Computed values

- monoclinic Hf0.5Zr0.5O2, space group P21/c, doped with magnesium (3.12% of cation sites) and containing 1.56% compensating oxygen vacancies, clamped to the polar phase's (111) plane at 0% biaxial strain, in its own lowest orientation, one quasi-random Zr16Hf15MgO63 cell: r2SCAN (remark: not checked against measurements; the monoclinic phase is strongly distorted) theoretical VBM–CBM gap (counting any defect levels) 4.4 eV
- P42/nmc tetragonal HfO2 containing 12.5% gallium and 12.5% tantalum on the metal sites, stress-free, one quasi-random Hf24Ga4Ta4O64 cell: r2SCAN (remark: not checked against measurements; the tetragonal cell is distorted, and is tetragonal only on average) theoretical VBM–CBM gap (counting any defect levels) 4.4 eV
- polar orthorhombic (Pca21) Hf0.5Zr0.5O2 with Ga on 6.25% of the cation sites and compensating vacancies on 1.56% of the O sites, (111) film at 0% biaxial strain, one quasi-random Hf15Zr15Ga2O63 cell: HSE06 on r²SCAN+rVV10 geometries (remark: not checked against measurements) theoretical VBM–CBM gap (counting any defect levels) 5.2 eV
- Si-Ce co-doped m-HfO2 (P21/c), 6.25 cat% Si and 6.25 cat% Ce, stress-free, one quasi-random Hf28Si2Ce2O64 cell: HSE06 (remark: not checked against measurements) theoretical VBM–CBM gap (counting any defect levels) 4.1 eV
- TiO2:Ga (rutile, 2 Ga_Ti + 1 V_O in 8 f.u.), lowest arrangement found, stress-free, space group P1: HSE06 on r²SCAN+rVV10 geometries (remark: not checked against measurements) theoretical VBM–CBM gap 3.7 eV
- antipolar orthorhombic (Pbca) Hf0.5Zr0.5O2 with Al on 9.38% of the cation sites and P on 9.38% of the cation sites, stress-free, one quasi-random Hf13Zr13Al3P3O64 cell: LDA (remark: not checked against measurements) theoretical VBM–CBM gap (counting any defect levels) 3.3 eV
- anatase TiO2 with 3 Si for Ti in 8 formula units, one quasi-random cell, stress-free, space group P2: DD-PBE0 on r²SCAN+rVV10 geometries (remark: not checked against measurements) theoretical VBM–CBM gap 3.7 eV
- rutile TiO2–HfO2 with (100) superlattice ordering, 1 and 3 cation planes in turn, stress-free, space group P2: DD-PBE0 on r²SCAN+rVV10 geometries (remark: not checked against measurements) theoretical VBM–CBM gap 4.8 eV
- Ruddlesden-Popper Sr4Ti3O10 with 1 Ti replaced by Hf per 2 formula units, stress-free, space group C2/m: LDA (remark: not checked against measurements) theoretical VBM–CBM gap 1.9 eV
- rutile TiO2 with 1 In for Ti and 1 P for Ti in 8 formula units, lowest arrangement found, stress-free, space group Cm: DD-PBE0 on r²SCAN+rVV10 geometries (remark: not checked against measurements) theoretical VBM–CBM gap 3.6 eV
- zincblende AlN with 2.08% of the cations replaced by Mg and 2.08% of the anions by O, stress-free, one quasi-random Al47MgN47O cell: HSE06 on r²SCAN+rVV10 geometries (remark: this method missed its lab check) theoretical VBM–CBM gap (counting any defect levels) 4.3 eV
- wurtzite AlN with Ga on 16.7% of the cation sites and La on 16.7% of the cation sites, stress-free, one quasi-random Al32Ga8La8N48 cell: HSE06 (remark: this method missed its lab check) theoretical VBM–CBM gap (counting any defect levels) 3.3 eV